{"formula": "TaMo", "sg": "Cmmm", "case": "(100) surface, 4.9 Å film", "xc": "DFT (PBE)", "surface formation energy [J/m2]": 3.14}